Crystal  Symmetry  Case  Theory  Result  experiment
YSc3InN5  Cm, #8  -  DFT-PBEsol  lattice constant a 10.78 angstrom; b 3.255 angstrom; lattice constant c 7.929 angstrom  -
TiHfCN  R3m, #160  B_{C}, site fraction 1/7  DFT-PBEsol  lattice constant a 3.131 angstrom; lattice constant c 15.30 angstrom; mean dopant-site bond length (CN = 6) 2.236 angstrom; atomic volume change ΔΩ/Ω_0 0.793 %  -
MnFeNi2  P4/mmm, #123  -  DFT-PBE  lattice constant a 2.627 angstrom; lattice constant c 6.866 angstrom  -
HfTa2Si6  C222, #21  -  DFT (r2SCAN)  lattice constant a 4.845 angstrom; b 8.337 angstrom; lattice constant c 6.637 angstrom; theoretical density 8.783 g/cm³; average nearest-neighbor distance 2.585 angstrom; avg. distance from Hf to its 10 NNs 2.736 angstrom  -
ordered CdS0.5Se0.5  R3m, #160  -  DFT-PBEsol  lattice constant a 4.212 angstrom; lattice constant c 20.67 angstrom  -
Cd2HgF6  P-3m1, #164  In_{Cd}, site fraction 1/8  DFT (r2SCAN)  lattice constant a 3.849 angstrom; lattice constant c 9.555 angstrom; mean dopant-site bond length (CN = 8) 2.219 angstrom; atomic volume change ΔΩ/Ω_0 0.589 %  -
Ti2Rh3Co3  P-4m2, #115  Ni_{Co} (next to 4 Co, 4 Rh and 4 Ti), doped with 8.33% nickel  DFT-PBE  lattice constant a 3.720 angstrom; lattice constant c 7.481 angstrom; mean dopant-site bond length (CN = 12) 2.612 angstrom; atomic volume change ΔΩ/Ω_0 0.136 %  -
HfZr2TiO8  I-4  -  DFT (r2SCAN)  lattice constant a 5.031 angstrom; lattice constant c 10.45 angstrom; theoretical density 6.741 g/cm³; average nearest-neighbor distance 1.975 angstrom; avg. distance from Zr to its 4 NNs 2.124 angstrom  -
SnI2  R-3m  -  rVV10  lattice constant a 4.532 angstrom; theoretical density 4.951 g/cm³; average nearest-neighbor distance 3.234 angstrom; avg. distance from Sn to its 6 NNs 3.234 angstrom  SnI2 (monoclinic, C2/m): density = 5285 kg/m³ (298 K)
AgAl  P3m1, #156  Zn_{Al} (site 3 of 4), doped with 25% zinc  DFT-PBEsol  lattice constant a 2.905 angstrom; lattice constant c 17.63 angstrom; mean dopant-site bond length (CN = 12) 2.804 angstrom; atomic volume change ΔΩ/Ω_0 -1.436 %  -
Cu2PbO2  C2/c, #15  Zn_{Cu} (site 2 of 2), doped with 12.5% zinc  DFT-PBE  lattice constant a 8.330 angstrom; b 8.399 angstrom; lattice constant c 6.087 angstrom; mean dopant-site bond length (CN = 2) 1.934 angstrom; atomic volume change ΔΩ/Ω_0 0.771 %  -
Al2InGaTe3Se  Immm  -  DFT (r2SCAN)  lattice constant a 5.844 angstrom; b 5.906 angstrom; lattice constant c 11.70 angstrom; theoretical density 5.757 g/cm³; average nearest-neighbor distance 2.842 angstrom; separation of the closest pair of atoms 2.756 angstrom  -